Relaxed structures from a DFT study of the aqueous half-reaction [Ru(NH3)6(H2O)]⁴⁺ + e⁻ ⇌ [Ru(NH3)6]³⁺ + H2O

They can include metastable forms and fragments. Learned potentials proposed many of the starting structures.

A dissolved species (18 H, 6 N and 1 Ru atoms, charge +4, triplet), relaxed in B3LYP-D4 in a continuum of water:
25
pbc="F F F"
Ru -0.002 -0.001 -0.003
N -1.244 0.747 -1.52
H -1.226 1.777 -1.551
H -2.228 0.473 -1.396
H -0.952 0.424 -2.452
N 1.231 -0.619 1.576
H 1.32 0.116 2.293
H 2.188 -0.833 1.264
H 0.873 -1.455 2.056
N -1.191 1.116 1.31
H -2.174 0.808 1.279
H -1.192 2.121 1.086
H -0.889 1.023 2.289
N -1.222 -1.694 0.226
H -1.679 -1.974 -0.653
H -1.962 -1.557 0.927
H -0.672 -2.506 0.542
N 1.097 -1.16 -1.363
H 1.907 -0.659 -1.751
H 1.453 -2.03 -0.942
H 0.516 -1.442 -2.165
N 1.323 1.613 -0.23
H 1.375 2.204 0.611
H 1.07 2.224 -1.018
H 2.281 1.283 -0.415

A dissolved species (18 H, 6 N and 1 Ru atoms, charge +4, triplet), relaxed in B3LYP-D4 in a continuum of water:
25
pbc="F F F"
Ru 0 0.006 0
N 0.282 -1.85 0.934
H -0.402 -2 1.69
H 1.213 -1.927 1.367
H 0.183 -2.642 0.284
N 2 0.546 0.325
H 2.365 1.158 -0.418
H 2.143 1.035 1.219
H 2.611 -0.284 0.342
N -0.599 0.868 1.822
H -0.011 1.679 2.061
H -1.569 1.209 1.797
H -0.524 0.215 2.613
N -0.395 1.874 -0.869
H 0.108 2.638 -0.394
H -1.397 2.107 -0.809
H -0.141 1.916 -1.864
N -1.949 -0.675 -0.371
H -2.505 0.014 -0.895
H -2.467 -0.887 0.493
H -1.949 -1.537 -0.935
N 0.656 -0.768 -1.84
H -0.118 -1.095 -2.433
H 1.313 -1.552 -1.731
H 1.152 -0.049 -2.387

A dissolved species (18 H, 6 N and 1 Ru atoms, charge +4, triplet), relaxed in B3LYP-D4 in a continuum of water:
25
pbc="F F F"
Ru -0.003 -0.01 0.007
N 0.779 -0.194 -1.937
H 1.479 0.527 -2.155
H 1.216 -1.11 -2.102
H 0.038 -0.098 -2.646
N 1.172 -1.612 0.675
H 0.69 -2.511 0.538
H 2.062 -1.675 0.16
H 1.408 -1.545 1.675
N -1.05 1.664 -0.699
H -0.407 2.415 -0.987
H -1.62 1.444 -1.528
H -1.684 2.068 0.003
N -1.635 -1.208 -0.528
H -1.561 -2.145 -0.104
H -2.53 -0.813 -0.207
H -1.715 -1.348 -1.544
N -0.876 0.157 1.914
H -1.806 0.595 1.863
H -1.007 -0.757 2.366
H -0.322 0.74 2.555
N 1.619 1.187 0.586
H 1.431 2.189 0.449
H 1.844 1.07 1.584
H 2.478 0.97 0.062

A dissolved species (20 H, 6 N, 1 O and 1 Ru atoms, charge +4, singlet), relaxed in B3LYP-D4 in a continuum of water:
28
pbc="F F F"
Ru -0.042 0.071 0.046
N 0.869 -1.828 0.115
H 1.877 -1.788 -0.085
H 0.772 -2.26 1.041
H 0.45 -2.493 -0.546
N -1.604 -1.2 0.756
H -1.355 -1.685 1.625
H -1.866 -1.922 0.075
H -2.462 -0.677 0.963
N 0.576 -0.439 -1.905
H 0.045 -1.228 -2.293
H 1.572 -0.687 -1.948
H 0.453 0.346 -2.555
N 1.384 1.579 -0.45
H 2.319 1.199 -0.637
H 1.111 2.122 -1.277
H 1.497 2.261 0.308
N -1.624 0.652 -1.267
H -2.433 0.956 -0.716
H -1.359 1.451 -1.856
H -1.957 -0.093 -1.889
N 1.126 0.044 1.833
H 2.1 -0.246 1.69
H 1.167 0.977 2.257
H 0.724 -0.578 2.544
O -0.975 1.607 1.104
H -1.857 1.523 1.509
H -0.51 2.335 1.555

A dissolved species (20 H, 6 N, 1 O and 1 Ru atoms, charge +4, singlet), relaxed in B3LYP-D4 in a continuum of water:
28
pbc="F F F"
Ru -0.083 0.027 -0.036
N -1.073 -1.861 -0.199
H -0.937 -2.281 -1.126
H -0.78 -2.555 0.498
H -2.085 -1.746 -0.079
N 0.673 0.126 -2.029
H 0.17 0.819 -2.594
H 0.582 -0.764 -2.531
H 1.664 0.391 -2.066
N -1.135 0.016 1.821
H -1.106 0.924 2.298
H -0.768 -0.68 2.48
H -2.13 -0.203 1.696
N 1.392 0.58 1.368
H 1.102 1.395 1.921
H 2.283 0.832 0.922
H 1.588 -0.163 2.049
N 1.436 -1.438 -0.061
H 1.295 -2.114 -0.821
H 2.369 -1.037 -0.216
H 1.474 -1.98 0.811
N 0.174 2.139 -0.222
H -0.354 2.485 -1.029
H -0.191 2.64 0.597
H 1.145 2.44 -0.359
O -1.903 0.618 -0.85
H -2.783 0.387 -0.504
H -2.018 1.002 -1.738

A dissolved species (20 H, 6 N, 1 O and 1 Ru atoms, charge +4, singlet), relaxed in B3LYP-D4 in a continuum of water:
28
pbc="F F F"
Ru -0.024 0.006 -0.091
N 1.196 0.633 1.511
H 1.762 1.452 1.26
H 1.853 -0.098 1.813
H 0.649 0.915 2.334
N 1.918 0.339 -0.91
H 1.969 -0.006 -1.874
H 2.151 1.339 -0.945
H 2.673 -0.134 -0.399
N 0.477 -2.003 -0.606
H -0.333 -2.633 -0.568
H 1.196 -2.404 0.006
H 0.841 -2.073 -1.563
N -2.152 -0.169 -0.146
H -2.45 -1.133 -0.336
H -2.629 0.141 0.708
H -2.516 0.405 -0.913
N -0.565 2.056 0.15
H 0.234 2.694 0.069
H -1.001 2.24 1.061
H -1.241 2.362 -0.559
N -0.586 -1.081 1.629
H -1.244 -1.836 1.401
H 0.214 -1.537 2.083
H -1.047 -0.491 2.334
O -0.485 0.218 -2.121
H -0.026 -0.251 -2.842
H -0.834 1.051 -2.488

A dissolved species with 12 outer waters (44 H, 6 N, 13 O and 1 Ru atoms, charge +4, singlet), relaxed in B3LYP-D4 in a continuum of water:
64
pbc="F F F"
Ru 0.216 -0.08 0.252
N 1.422 0.81 1.722
H 1.752 1.733 1.403
H 2.236 0.208 1.935
H 0.872 0.933 2.584
N 2.103 0.364 -0.645
H 2.078 0.125 -1.639
H 2.322 1.37 -0.572
H 2.878 -0.158 -0.227
N 0.716 -1.911 -0.715
H 0.091 -2.681 -0.461
H 1.678 -2.229 -0.513
H 0.652 -1.793 -1.737
N -1.791 -0.757 0.297
H -1.873 -1.774 0.183
H -2.277 -0.535 1.185
H -2.306 -0.311 -0.466
N -0.807 1.702 0.863
H -0.255 2.549 0.701
H -1.051 1.683 1.861
H -1.672 1.818 0.329
N 0.273 -1.407 1.899
H -0.266 -2.266 1.702
H 1.243 -1.68 2.114
H -0.12 -0.979 2.744
O -0.394 0.715 -1.601
H -0.093 0.195 -2.403
H -0.165 1.691 -1.754
O -2.041 4.599 -1.011
H -2.848 4.064 -1.082
H -1.981 4.824 -0.069
O 2.109 3.187 0.074
H 1.466 3.365 -0.656
H 2.811 3.848 -0.015
O -1.541 -1.729 -5.219
H -2.342 -1.184 -5.172
H -1.849 -2.632 -5.039
O -1.508 -3.602 1.141
H -2.098 -3.583 1.928
H -1.233 -4.525 1.041
O 3.547 -2.7 -0.267
H 4.171 -2.315 -0.903
H 3.782 -3.641 -0.225
O -3.011 -0.461 2.93
H -3.106 -1.415 3.161
H -3.88 -0.063 3.089
O -0.761 0.832 3.729
H -1.633 0.386 3.59
H -0.758 1.141 4.647
O 0.177 3.235 -1.856
H 0.414 3.529 -2.77
H -0.622 3.752 -1.586
O -3.107 -3.189 3.377
H -3.993 -3.586 3.369
H -2.712 -3.479 4.215
O 3.219 -1.389 2.126
H 3.9 -1.588 2.784
H 3.468 -1.885 1.311
O 0.845 4.042 -4.383
H 1.803 4.132 -4.512
H 0.566 3.415 -5.07
O 0.411 -0.896 -3.513
H -0.291 -1.199 -4.142
H 1.163 -0.62 -4.06

A dissolved species with 12 outer waters (44 H, 6 N, 13 O and 1 Ru atoms, charge +4, singlet), relaxed in B3LYP-D4 in a continuum of water:
64
pbc="F F F"
Ru 0.208 -0.313 0.016
N 1.27 -2.135 0.125
H 2.283 -1.948 0.08
H 1.072 -2.631 1.01
H 1.02 -2.754 -0.663
N -1.193 -1.798 0.644
H -0.879 -2.322 1.474
H -1.429 -2.483 -0.093
H -2.059 -1.318 0.895
N 1.414 -0.517 -1.711
H 1.15 -1.376 -2.22
H 2.416 -0.581 -1.468
H 1.292 0.268 -2.356
N 1.023 1.629 -0.337
H 2.054 1.652 -0.322
H 0.687 2.02 -1.23
H 0.717 2.279 0.39
N -1.194 -0.213 -1.585
H -2.149 -0.092 -1.237
H -1 0.599 -2.192
H -1.194 -1.05 -2.172
N 1.399 -0.103 1.784
H 2.402 -0.09 1.582
H 1.177 0.775 2.267
H 1.244 -0.847 2.469
O -1.145 0.791 1.1
H -2.037 1.046 0.698
H -0.842 1.46 1.788
O 3.959 1.721 0.141
H 4.167 2.001 1.046
H 4.544 2.251 -0.424
O -3.371 1.328 -0.105
H -3.264 2.147 -0.648
H -4.156 1.469 0.445
O -4.177 -1.71 -2.304
H -3.984 -1.221 -3.12
H -4.281 -1.02 -1.629
O -2.157 -3.446 -1.609
H -2.542 -4.333 -1.546
H -2.894 -2.851 -1.895
O 0.889 4.53 1.58
H 0.39 4.74 0.774
H 1.798 4.384 1.274
O 1.268 -1.883 4.754
H 0.764 -1.074 4.932
H 2.189 -1.588 4.676
O -2.825 3.512 -1.681
H -2.69 4.334 -1.182
H -3.512 3.727 -2.332
O 0.344 -3.336 2.612
H 0.329 -4.283 2.812
H 0.677 -2.887 3.424
O -0.094 2.358 2.895
H -0.616 2.617 3.669
H 0.237 3.196 2.485
O 3.943 -0.986 -0.337
H 4.763 -1.308 -0.739
H 4.092 -0.032 -0.138
O -0.492 2.404 -2.728
H -1.302 2.882 -2.439
H -0.288 2.737 -3.614
O 0.41 -3.141 -2.472
H -0.541 -3.322 -2.277
H 0.715 -3.868 -3.034

A dissolved species with 12 outer waters (42 H, 6 N, 12 O and 1 Ru atoms, charge +4, triplet), relaxed in B3LYP-D4 in a continuum of water:
61
pbc="F F F"
Ru 0.248 -0.14 0.311
N 0.921 -1.961 1.072
H 0.608 -2.068 2.052
H 1.951 -2.05 1.037
H 0.51 -2.749 0.541
N 2.168 0.668 0.543
H 2.42 1.274 -0.255
H 2.213 1.243 1.399
H 2.882 -0.077 0.624
N -0.401 0.537 2.161
H 0.18 1.326 2.499
H -1.389 0.846 2.106
H -0.357 -0.236 2.854
N -0.479 1.7 -0.379
H -0.005 2.507 0.063
H -1.484 1.794 -0.2
H -0.339 1.827 -1.398
N -1.554 -1.158 -0.027
H -2.22 -0.588 -0.562
H -2.02 -1.439 0.852
H -1.369 -2.03 -0.55
N 0.823 -0.651 -1.64
H 0.002 -0.639 -2.27
H 1.27 -1.585 -1.709
H 1.496 0.024 -2.018
O -3.271 1.047 1.656
H -3.481 1.021 0.699
H -3.853 1.722 2.035
O -3.522 0.793 -1.254
H -3.594 1.725 -1.519
H -4.395 0.414 -1.446
O 1.527 2.628 2.632
H 1.965 3.075 3.37
H 1.501 3.272 1.886
O -0.552 -1.959 3.595
H -1.512 -1.927 3.37
H -0.495 -2.029 4.559
O -0.449 -3.713 -0.88
H -0.73 -4.631 -0.753
H 0.401 -3.751 -1.372
O -3.032 -1.565 2.522
H -3.286 -0.629 2.345
H -3.86 -2.06 2.603
O 2.423 2.475 -1.782
H 1.679 2.35 -2.414
H 3.189 2.733 -2.315
O 0.08 2.139 -3.249
H -0.536 1.389 -3.429
H -0.357 2.932 -3.594
O 1.319 3.957 0.265
H 1.819 3.585 -0.5
H 1.128 4.881 0.044
O 3.807 -1.757 0.688
H 4.497 -1.907 1.353
H 4.204 -2.023 -0.156
O -1.572 -0.039 -3.231
H -2.325 0.211 -2.655
H -1.964 -0.451 -4.016
O 2.046 -3.266 -1.956
H 2.773 -3.507 -1.361
H 2.351 -3.51 -2.845
